DFT results

| Compound | Space group | System | Functional | Result |
|---|---|---|---|---|
| Co4VSc3 | P4/mmm | - | SevenNet-0 (machine-learned potential) | V/N 14.3 Å³/atom |
| zincblende Si0.5Sn0.5 | - | biaxial ε∥ = -0.75%, (111) plane | evGW0@r²SCAN | calculated energy gap 1.03 eV |